{"formula": "Ba5Bi3O", "sg": "Fmmm", "case": "neutral missing barium atom (12-fold site), vs. pure elements, 36 atoms/cell", "xc": "hybrid DFT (HSE06)", "remark": "doubtful: it includes the strain energy of another functional's geometry", "E_f [eV]": 2.56}
{"formula": "ScMnGe", "sg": "P31m", "case": "neutral carbon at an interstitial site, vs. pure elements, 27 atoms/cell", "xc": "hybrid DFT (HSE06)", "remark": "doubtful: it includes the strain energy of another functional's geometry", "E_f [eV]": 1.01}
{"formula": "Ba3CaFe2O9", "sg": "P-3m1", "case": "neutral calcium-on-barium antisite defect (site 1 of 2), vs. pure elements, 30 atoms/cell", "xc": "DFT (PBEsol)", "E_f [eV]": 0.47}
{"formula": "NaGeCl3", "sg": "R3c", "case": "neutral Na vacancy, 30-atom cell, from the pure elements", "xc": "mBEEF", "remark": "doubtful: it includes the strain energy of another functional's geometry", "E_f [eV]": 4.26}
{"formula": "WMo5N3", "sg": "P3m1", "case": "neutral N vacancy (site 3 of 3), 36-atom cell, from the pure elements", "xc": "BEEF-vdW", "remark": "doubtful: it includes the strain energy of another functional's geometry", "E_f [eV]": 0.90}
{"formula": "In8Te3Se4S", "sg": "Pm", "case": "neutral oxygen at an interstitial site, vs. pure elements, 32 atoms/cell", "xc": "MACE-MPA-0+D3(BJ) (machine-learned potential)", "E_f [eV]": -2.02}
{"formula": "Mg3Hf3Zr", "sg": "P63/m", "case": "neutral interstitial hafnium, vs. pure elements, 28 atoms/cell", "xc": "TM", "remark": "doubtful: it includes the strain energy of another functional's geometry", "E_f [eV]": 2.20}
{"formula": "La3P2S", "sg": "P-3m1", "case": "neutral missing phosphorus atom, vs. pure elements, 54 atoms/cell", "xc": "hybrid DFT (HSE06)", "remark": "doubtful: it includes the strain energy of another functional's geometry", "E_f [eV]": 4.07}
{"formula": "Ta6RhPt5", "sg": "Immm", "case": "neutral rhodium-on-tantalum antisite defect (next to 6 Pt, 2 Rh and 4 Ta), vs. pure elements, 36 atoms/cell", "xc": "SOGGA", "remark": "doubtful: it includes the strain energy of another functional's geometry", "E_f [eV]": 0.39}
{"formula": "TiNb2TaC4", "sg": "P4/mmm", "case": "neutral missing carbon atom (next to 4 Nb and 2 Ta), vs. pure elements, 32 atoms/cell", "xc": "PET-OMAD-S (machine-learned potential)", "E_f [eV]": 0.36}
{"formula": "Ga7AlAs8", "sg": "Cm", "case": "neutral missing arsenic atom (site 8 of 8), vs. pure elements, 48 atoms/cell", "xc": "SCAN+rVV10", "remark": "doubtful: it includes the strain energy of another functional's geometry", "E_f [eV]": 3.56}
{"formula": "Cs4Ag2PBi", "sg": "Amm2", "case": "neutral interstitial cesium, vs. pure elements, 32 atoms/cell", "xc": "PET-MAD-S 1.6 (machine-learned potential)", "E_f [eV]": 1.20}